{"formula": "CrNi6Ag", "sg": "No. 123", "xc": "r²SCAN", "remark": "metallic, and in good metals electrons carry most of the heat", "B/G": 2.21, "longitudinal sound velocity v_L [km/s]": 5.64, "S-wave velocity V_S [km/s]": 3.00, "Debye sound velocity v_D [km/s]": 3.35, "Debye temperature [K]": 441, "minimal lattice thermal conductivity (k_min) [W/m·K]": 1.3}
{"formula": "Eu(BH4)3", "sg": "No. 226", "xc": "HSE06", "calculated energy band gap [eV]": 2.63}